Calculated properties

- amorphous Al2O3 with 7.2 OH/nm², inhibitor layer of butyltrihydroxysilane (bound by Si(nBu)(OH)3 + OH* → SiC4H11O3* + H2O), slab cell with a surface area of 1.11 nm²: r²SCAN+rVV10 (remark: this method missed its lab check on layers' densities and losses; one patch of a glass that a learned potential made; sensitive to the site; the slab has a lower form) saturation coverage θ_sat (filled until no sites remain or further molecules gain over 1.2 eV less than the first) 3.6 molecules per nm²